low-density a-InGaZnO₄ model with ρ = 5.24 g·cm⁻³, Zn atom (neighbours O at 1.92, 1.92, 1.97 and 2.07 Å; nearest metal Zn at 2.92 Å), defect-free, quenched sample 5 by LAK ΔSCF on r2SCAN geometries (remark: not checked against measurements; a learned potential made the glass) → Zn 2p XPS binding energy shift vs. the mean over Zn atoms in the defect-free film -0.29 eV